DFT results

With GGA-PBE, we obtain for KLaTi2O6 in #38 (+2% strain along the [001] axis, no transverse cell relaxation) a mean NN distance of 2.056 Å, a shortest Ti–X distance (X in the first shell) of 1.876 Å and a maximum first-shell Ti–neighbour separation r_max of 2.150 Å. Calculations on MgCu2-type Au2Na (in the Au2Bi lattice) with GGA-PBE yield a mean NN distance of 3.022 Å and an average of the 16 shortest interatomic distances from the Na site of 3.388 Å. Calculations on ordered MoSi0.5Ge1.5 in #6 (under biaxial strain of +3% in the (001) plane, other dimensions fixed) with r²SCAN yield a mean NN distance of 2.618 Å, a shortest Si–X distance (X in the first shell) of 2.551 Å and a maximum first-shell Si–neighbour separation r_max of 3.100 Å. With GGA-PBEsol, we obtain for Zr2V2WRe in C2/m (+4.5% shear strain between [010] and [100]) a mean NN distance of 2.720 Å, a shortest V–X distance (X in the first shell) of 2.547 Å and a maximum first-shell V–neighbour separation r_max of 2.649 Å. Calculations on TiNb2CN2 in #107 (applied [001]–[100] shear of +4.5%) with GGA-PBE yield a mean NN distance of 2.153 Å, a shortest C–X distance (X in the first shell) of 2.073 Å and a maximum first-shell C–neighbour separation r_max of 2.201 Å. Calculations on an isolated sheet of BiCl3 (-2.4% in-plane biaxial strain) with GGA-PBEsol yield a mean NN distance of 2.713 Å, a vertical height h between the lowest and highest atoms of 3.141 Å, a shortest Cl–X distance (X in the first shell) of 2.713 Å and a maximum first-shell Cl–neighbour separation r_max of 2.713 Å. Calculations on MoVTi2Se8 in P2/m (on the lattice of MoVSn2Se8) with rev-vdW-DF2 yield a mean NN distance of 2.578 Å and an average of the 6 shortest interatomic distances from the Ti site of 2.619 Å. Calculations on C15 HfV2 in Fd-3m (+2% biaxial strain in the (001) plane, other dimensions held) with GGA-PBEsol yield a mean NN distance of 2.719 Å, a shortest V–X distance (X in the first shell) of 2.577 Å and a maximum first-shell V–neighbour separation r_max of 2.603 Å. With r²SCAN, we obtain for hedenbergite (CaFeSi2O6) (-2.25% strain along the [001] axis, no transverse cell relaxation) a mean NN distance of 1.730 Å, a shortest Si–X distance (X in the first shell) of 1.588 Å and a maximum first-shell Si–neighbour separation r_max of 1.679 Å. With GGA-PBEsol, we obtain for C15 CaAl2 in Fd-3m (+3% biaxial strain in the (001) plane, other dimensions held) a mean NN distance of 3.002 Å, a shortest Ca–X distance (X in the first shell) of 3.309 Å and a maximum first-shell Ca–neighbour separation r_max of 3.506 Å. With GGA-PBEsol, we obtain for ordered PdTe0.5Se1.5 in #4 (under biaxial strain of +2.4% in the (010) plane, other dimensions fixed) a mean NN distance of 2.559 Å, a shortest Se–X distance (X in the first shell) of 2.472 Å and a maximum first-shell Se–neighbour separation r_max of 2.717 Å. With GGA-PBE, we obtain for Ga3AlN4 in P3m1 (+2% uniaxial strain along [0001], other dimensions held) a mean NN distance of 1.954 Å, a shortest N–X distance (X in the first shell) of 1.929 Å and a maximum first-shell N–neighbour separation r_max of 2.010 Å. Calculations on an isolated sheet of ordered Sn0.25Ge0.75Se (+0.8% in-plane biaxial strain) with GGA-PBE yield a mean NN distance of 2.580 Å, a vertical height h between the lowest and highest atoms of 2.754 Å, a shortest Se–X distance (X in the first shell) of 2.528 Å and a maximum first-shell Se–neighbour separation r_max of 3.147 Å. With GGA-PBE, we obtain for NiZnSe2 in #166 (under biaxial strain of -2.4% in the (0001) plane, other dimensions fixed) a mean NN distance of 2.505 Å, a shortest Zn–X distance (X in the first shell) of 2.653 Å and a maximum first-shell Zn–neighbour separation r_max of 2.653 Å. With GGA-PBEsol, we obtain for a sheet of HfZrS2Se2 (+2% biaxial strain in its plane) a mean NN distance of 2.586 Å, a vertical height h between the lowest and highest atoms of 3.144 Å, a shortest Zr–X distance (X in the first shell) of 2.550 Å and a maximum first-shell Zr–neighbour separation r_max of 2.700 Å. Calculations on Mg2ScTa in #25 (under biaxial strain of +2% in the (001) plane, other dimensions fixed) with GGA-PBEsol yield a mean NN distance of 2.946 Å, a shortest Ta–X distance (X in the first shell) of 2.959 Å and a maximum first-shell Ta–neighbour separation r_max of 3.201 Å. Calculations on ordered Sc0.6In0.4N in #139 (under biaxial strain of +1.5% in the (110) plane, other dimensions fixed) with GGA-PBEsol yield a mean NN distance of 2.246 Å, a shortest N–X distance (X in the first shell) of 2.209 Å and a maximum first-shell N–neighbour separation r_max of 2.396 Å. Calculations on an isolated sheet of GeS (+1% in-plane biaxial strain) with GGA-PBE yield a mean NN distance of 2.420 Å, a vertical height h between the lowest and highest atoms of 2.556 Å, a shortest S–X distance (X in the first shell) of 2.420 Å and a maximum first-shell S–neighbour separation r_max of 2.479 Å. With GGA-PBEsol, we obtain for RuSi2 in #225 (in the NiSi2 lattice) a mean NN distance of 2.334 Å and an average of the 8 shortest interatomic distances from the Ru site of 2.334 Å. With GGA-PBE, we obtain for LaAlO3 in #140 (+2% strain along the [001] axis, no transverse cell relaxation) a mean NN distance of 2.058 Å, a shortest O–X distance (X in the first shell) of 1.928 Å and a maximum first-shell O–neighbour separation r_max of 1.960 Å. Calculations on In5GaAs6 in #8 (under biaxial strain of +3.6% in the (001) plane, other dimensions fixed) with r²SCAN yield a mean NN distance of 2.628 Å, a shortest In–X distance (X in the first shell) of 2.654 Å and a maximum first-shell In–neighbour separation r_max of 2.738 Å. Calculations on PdNiGe2 in Pmn21 (+1% uniaxial strain along [100], other dimensions held) with GGA-PBEsol yield a mean NN distance of 2.413 Å, a shortest Ge–X distance (X in the first shell) of 2.405 Å and a maximum first-shell Ge–neighbour separation r_max of 2.901 Å. Calculations on ordered Al0.5In0.5N in #8 (in the InGaN2 lattice) with GGA-PBE yield a mean NN distance of 2.005 Å and an average of the 4 shortest interatomic distances from the Al site of 1.981 Å. Calculations on an isolated sheet of ZnIn2S4 (uniaxial ε = +3% along the shortest lattice translation) with DFT-LDA yield a mean NN distance of 2.391 Å, a vertical height h between the lowest and highest atoms of 9.204 Å, a shortest In–X distance (X in the first shell) of 2.386 Å, a maximum first-shell In–neighbour separation r_max of 2.740 Å and a transverse in-plane strain ε_trans of -1.503 %.